[PBE0@PBE] CaCN2 (R-3m), (11-20) surface, 5.6 Å film: theoretical energy gap = 4.2 eV
[DFT (LDA)] AuS (P63mc), (10-10) surface, 9.9 Å film: DOS near E_F (about ±0.2 eV) = 0.689 states/eV per atom
[MACE-MPA-0 (machine-learned potential)] orthorhombic ordered Zr0.5Ti0.5O2 (Pmc21) (remark: doubtful): atomic volume = 20 Å3/atom
[rev-vdW-DF2] trigonal AsGe2SbTe5 (P3m1), neutral antimony-on-arsenic antisite, 36-atom cell: mean outward relaxation of the nearest neighbours around the defect = 0.107 Å, maximum host-atom displacement = 0.134 Å
[AM05] tetragonal ordered Hf2Al0.25Ga0.75 (P422): DOS near E_F (about ±0.4 eV) = 0.945 states/eV per atom
[DFT-PBE] B2 AgMg (Pm-3m), (110) face, 9.3 Å film: DOS near E_F (about ±0.2 eV) = 0.314 states/eV per atom
[DFT-PBEsol] monoclinic Ge3SSeSnTe2 (Pm): effective mass of electrons = 0.38 m_e
[DFT-PBE] monoclinic Bi3N8V3 (Pm), neutral bismuth vacancy (site 3 of 3), 28-atom cell (remark: doubtful: the moment doesn't fit the electron count, so bands are partly filled on this k-mesh): net spin magnetic moment per cell = 2.332 μ_B, max. atomic spin moment m_s = 0.547 μ_B